At the transition-state theory on rev-vdW-DF2//r2SCAN+rVV10 level, H2O adsorbed on a full inhibitor layer of CF3COOH (bound by CF3COOH → C2O2F3* + ½ H2; 6.1 per nm²) on clean Cu(111) (at a gas pressure of 10 Pa, in a 1.48 nm² simulation cell) (remark: r2SCAN+rVV10 missed its lab check on layers' densities and losses; includes a rearrangement of the surface) shows a log10(equilibrium coverage) of the molecularly adsorbed species at 250 °C, as a fraction of sites and with reactions neglected of -6.2.

At the transition-state theory on r2SCAN+rVV10 level, HfCl4 adsorbed on a full inhibitor layer of (dimethylamino)trimethylsilane (bound by SiMe3(NMe2) + H* → SiC3H9* + C2H7N; 2.8 per nm²), less one molecule per cell, on wurtzite-structure (B4) CoO(0001) with 5.7 bridging OH per nm², standing in for the native oxide of cobalt (at a gas pressure of 10 Pa, in a 1.40 nm² simulation cell) (remark: not checked against measurements; with estimated vibrations) shows a log10(equilibrium coverage) of the molecularly adsorbed species at 250 °C, as a fraction of sites and with reactions neglected of 0.0.